{"formula": "orthorhombic Pd3Rh3Zr2", "sg": "No. 47", "xc": "r2SCAN", "crystallographic density Dx [g/cm^3]": 10.80, "ΔE vs. competing phases [meV per atom]": 42, "cohesive energy of the solid [eV atom⁻¹]": 5.76, "density of states at the Fermi energy [per eV per atom]": 0.77}
{"formula": "monoclinic Ba2Bi2O5", "sg": "No. 14", "xc": "Meep, on r²SCAN+rVV10 with the gap of HSE06", "zone efficiency of a planar lens at 532 nm [%]": 46.1}